DFT results

According to HSE, hexagonal InS (indium sulfide) [No. 194] has a calculated band-gap energy of 1.76 eV. In the lab, InS (β, orthorhombic, Pnnm) shows a band gap of 2.07 eV (indirect).

At the HSE level, hexagonal Tl₂Mg₂O₅ (thallium magnesium oxide) [No. 194] shows a calculated band-gap energy of 1.42 eV.

At the HSE level, orthorhombic Y₄In₂O₉ (yttrium indium oxide) [No. 36] shows a calculated band-gap energy of 3.99 eV.

At the an optimally tuned hybrid with spin-orbit coupling level, tetragonal NaCaWReO₈ [No. 82] shows a calculated band-gap energy of 5.53 eV.